Simulation summary

Calculations on an O atom (bonded to 1 Ga and 2 Zn; 3.08 Å from the defect) at an O vacancy (charge 0; the missing O was bonded to 4 Zn; nearest metals Zn at 1.6 Å, Zn at 1.7 Å, Zn at 1.8 Å, Zn at 1.8 Å and Ga at 3.5 Å) in amorphous oxide with a metal composition of In:Ga:Zn = 1:1:4 with HSE06 on r2SCAN geometries (remark: such values missed their lab check; a learned potential made the glass) yield a C_Q (e²qQ/h) of ¹⁷O of 5.73 MHz.